First-principles data

1. NaOH (P4mm): r²SCAN+D3 heat of formation -1.40 eV per atom [observed: NaOH (Cmcm): formation enthalpy = -425.8 kJ/mol, or -1.471 eV/atom (298 K)]
2. LiFeCl4 (P-42c): r²SCAN+rVV10 maximum magnetic moment on an individual atom 3.79 μ_B, spontaneous magnetization 0.00 T, magnetic energy difference ΔE = E_other − EFM (lowest-energy other order) -3 meV per magnetic atom